Simulation summary

(010) ScHfSi2 surface [P2_1/m]
functional: r2SCAN meta-GGA
electron work function: 3.67 eV

(01-18) MnCo2Ga4 surface [R-3m]
functional: r2SCAN meta-GGA
electron work function: 4.65 eV

(02-21) V3Ru4Si surface [R-3m]
functional: r2SCAN meta-GGA
electron work function: 4.24 eV

(101) BaCd4Ge3 surface [P4/mmm]
functional: r2SCAN meta-GGA
electron work function: 2.97 eV

Zr2Nb2C3 [C2/m], (31-1) surface
functional: r2SCAN meta-GGA
electron work function: 3.77 eV

(0001) Y3Zr2N4 surface [P-3m1]
functional: r2SCAN meta-GGA
electron work function: 3.54 eV

(010) Ti5Co surface [Cmcm], no spin
functional: r2SCAN meta-GGA
electron work function: 4.00 eV

(221) La2AgAuCd surface [Cmmm]
functional: r2SCAN meta-GGA
electron work function: 3.10 eV

(110) Mg5In3 surface [Fmmm]
functional: r2SCAN meta-GGA
electron work function: 3.78 eV

D019 Co3Pt [P63/mmc], (0001) surface
functional: r2SCAN meta-GGA
electron work function: 4.91 eV

(11-26) Ir2Si3 surface [R-3c]
functional: r2SCAN meta-GGA
electron work function: 4.79 eV

(01-15) Y4GeS3 surface [R-3m]
functional: DFT (PBEsol)
electron work function: 3.37 eV

(10-1) Ti4N surface [C2/m]
functional: r2SCAN meta-GGA
electron work function: 4.20 eV

LaRh2B2C [I4/mmm], (112) surface
functional: r2SCAN meta-GGA
electron work function: 3.89 eV

(101) ThNi5P2 surface [Immm], no spin
functional: r2SCAN meta-GGA
electron work function: 4.62 eV

(010) NiGaSn surface [Pnma], no spin
functional: r2SCAN meta-GGA
electron work function: 4.56 eV

(213) CoBe3 surface [I4/mmm]
functional: r2SCAN meta-GGA
electron work function: 4.63 eV

(123) Hf6TcFe5 surface [Immm], no spin
functional: r2SCAN meta-GGA
electron work function: 4.40 eV

(100) Cr3Si surface [Pm-3n], no spin
functional: DFT (PBEsol)
electron work function: 4.55 eV
experiment: Cr3Si (phase not stated): work function 3.23 eV (1400 K, thermionic emission)

Y2CoRu3 [R-3m], (0001) surface
functional: r2SCAN meta-GGA
electron work function: 2.71 eV

(213) Mn2AlSi surface [I4/mmm]
functional: r2SCAN meta-GGA
electron work function: 4.34 eV

(013) Y6BiSe4 surface [Cmcm]
functional: r2SCAN meta-GGA
electron work function: 3.51 eV

(101) SrLaAu3 surface [Cmcm]
functional: DFT (PBEsol)
electron work function: 2.96 eV

La5Ag3 [I4/mcm], (114) surface
functional: r2SCAN meta-GGA
electron work function: 2.94 eV

(001) YTiSi surface [P4/nmm]
functional: r2SCAN meta-GGA
electron work function: 2.79 eV

ZrFe5Si3 [P4/mmm], (113) surface
functional: r2SCAN meta-GGA
electron work function: 4.43 eV

(110) CsCl-type ScAl surface
functional: r2SCAN meta-GGA
electron work function: 3.74 eV

Pt2HfSi [Pnma], (211) surface
functional: r2SCAN meta-GGA
electron work function: 4.51 eV

(110) MnRh4Sn6 surface [I-42m]
functional: r2SCAN meta-GGA
electron work function: 4.40 eV

(101) MoMnAs2 surface [P2_1/m]
functional: r2SCAN meta-GGA
electron work function: 4.76 eV

(10-10) Mn3Al10 surface [P6_3/mmc]
functional: r2SCAN meta-GGA
electron work function: 4.52 eV

TaSiAs [P4/nmm], (001) surface
functional: r2SCAN meta-GGA
electron work function: 5.21 eV